Simulation summary

* a-SiO₂ with an OH site density of 4.1 sites/nm², reaction O-H* + Ru(EtCp)(dmpd) → O-Ru(EtCp)* + Hdmpd (Ru(EtCp)(dmpd) = (2,4-dimethylpentadienyl)(ethylcyclopentadienyl)ruthenium) at a full inhibitor layer of butylphosphonic acid (bound by BuPO3H2 + OH* → PC4H10O3* + H2O; 3.4 per nm²), cell footprint 1.45 nm², gas pressure set to 10 Pa: transition-state theory on r2SCAN+rVV10 (remark: not checked against measurements; from a constrained structure, not a true saddle; one patch of a glass that a learned potential made; the final products' energy is unknown; the slab has a lower form; with estimated vibrations) log₁₀ of the net reaction rate per surface site (s⁻¹) at 150 °C, side reactions ignored -35.6, log₁₀ of the net reaction rate per surface site (s⁻¹) at 250 °C, side reactions ignored -29.2, log₁₀ of the net reaction rate per surface site (s⁻¹) at 350 °C, side reactions ignored -24.7
* non-crystalline Si₃N₄ with areal densities of 4.3 F and 4.3 NH per square nanometre, reaction F* + HfCl4 → Cl* + HfFCl3, cell footprint 1.16 nm², gas pressure set to 10 Pa: transition-state theory on r2SCAN+rVV10 (remark: this method missed its lab check on sticking probabilities; its edge-sharing tetrahedra may be unusually reactive; one patch of a glass that a learned potential made; the slab has a lower form) log₁₀ of the net reaction rate per surface site (s⁻¹) at 150 °C, side reactions ignored -3.6, log₁₀ of the net reaction rate per surface site (s⁻¹) at 250 °C, side reactions ignored -3.1, log₁₀ of the net reaction rate per surface site (s⁻¹) at 350 °C, side reactions ignored -2.8, log₁₀ of the net reaction rate per surface site (s⁻¹) at 450 °C, side reactions ignored -2.5
* a-HfO₂ with an OH site density of 6.7 sites/nm², reaction O-H* + HfCp2Me2 → O-Hf(C5H5)2Me* + CH4 (HfCp2Me2 = bis(cyclopentadienyl)dimethylhafnium) at a full inhibitor layer of acetylacetone (enol) (bound by Hacac + OH* → C5H7O2* + H2O; 3.3 per nm²), less one molecule per cell,, cell footprint 1.19 nm², gas pressure set to 10 Pa: transition-state theory on optB88-vdW//r2SCAN+rVV10 (remark: not checked against measurements; a higher saddle may lie on the way; a spectator ligand has slipped on or left its metal; an unconfirmed saddle; one patch of a glass that a learned potential made; the separated products may be too high; with estimated vibrations) log₁₀ of the net reaction rate per surface site (s⁻¹) at 150 °C, side reactions ignored -23.1, log₁₀ of the net reaction rate per surface site (s⁻¹) at 250 °C, side reactions ignored -19.2, log₁₀ of the net reaction rate per surface site (s⁻¹) at 350 °C, side reactions ignored -16.6
* a-Al₂O₃ with an OH site density of 7.2 sites/nm², reaction O-H* + Hf(NMe2)4 → O-Hf(NMe2)3* + HNMe2 (Hf(NMe2)4 = tetrakis(dimethylamido)hafnium) at a full inhibitor layer of aniline (bound by aniline + OH* → C6H6N* + H2O; 4.5 per nm²), less one molecule per cell,, cell footprint 1.11 nm², gas pressure set to 10 Pa: transition-state theory on HSE06-D3(BJ)//r2SCAN+rVV10 (remark: not checked against measurements; from a constrained structure, not a true saddle; one patch of a glass that a learned potential made; the final products' energy is unknown; the slab has a lower form; with estimated vibrations) log₁₀ of the net reaction rate per surface site (s⁻¹) at 150 °C, side reactions ignored -51.6, log₁₀ of the net reaction rate per surface site (s⁻¹) at 250 °C, side reactions ignored -43.0, log₁₀ of the net reaction rate per surface site (s⁻¹) at 350 °C, side reactions ignored -37.1
* bare TiN(100), reaction MoCl5 → MoCl4* + Cl* at a full inhibitor layer of trichloro(propyl)silane (bound by Si(nPr)Cl3 → SiC3H7Cl2* + Cl*; 1.7 per nm²), less one molecule per cell,, 1.78 nm² cell, gas at 10 Pa: transition-state theory on r2SCAN+rVV10 (remark: not checked against measurements; an unconfirmed saddle; its electronic state is in doubt; the product can fall back, so it assumes a further step that takes 1 s; with estimated vibrations) log₁₀ of the net reaction rate per surface site (s⁻¹) at 250 °C, side reactions ignored -0.7, log₁₀ of the net reaction rate per surface site (s⁻¹) at 400 °C, side reactions ignored -0.4, log₁₀ of the net reaction rate per surface site (s⁻¹) at 550 °C, side reactions ignored -0.2
* clean W(110), reaction [C2H3O2]* + Mo(NtBu)2(NMe2)2 → NMe2* + [C2H3O2]Mo(NtBu)2(NMe2)* (Mo(NtBu)2(NMe2)2 = bis(tert-butylimido)bis(dimethylamido)molybdenum) at a full inhibitor layer of acetic acid (bound by AcOH → C2H3O2* + ½ H2; 7.4 per nm²), cell footprint 1.48 nm², gas pressure set to 10 Pa: transition-state theory on rev-vdW-DF2//r2SCAN+rVV10 (remark: not checked against measurements; from a constrained structure, not a true saddle; the final products' energy is unknown; with estimated vibrations) log₁₀ of the net reaction rate per surface site (s⁻¹) at 150 °C, side reactions ignored -87.3, log₁₀ of the net reaction rate per surface site (s⁻¹) at 250 °C, side reactions ignored -71.9, log₁₀ of the net reaction rate per surface site (s⁻¹) at 350 °C, side reactions ignored -61.4
* clean Ru(0001), reaction Ru(EtCp)2 → C14H17Ru* + H* (by C-H scission; Ru(EtCp)2 = bis(ethylcyclopentadienyl)ruthenium) at a full inhibitor layer of C6H6 (bound by C6H6 → C6H6*; 2.5 per nm²), cell footprint 1.57 nm², gas pressure set to 10 Pa: transition-state theory on optB88-vdW//r2SCAN+rVV10 (remark: not checked against measurements; assumes that the H is carried off; includes a rearrangement of the surface; the inhibitors move aside, over an unknown barrier; with estimated vibrations) log₁₀ of the net reaction rate per surface site (s⁻¹) at 150 °C, side reactions ignored -6.7, log₁₀ of the net reaction rate per surface site (s⁻¹) at 250 °C, side reactions ignored -5.7, log₁₀ of the net reaction rate per surface site (s⁻¹) at 350 °C, side reactions ignored -5.0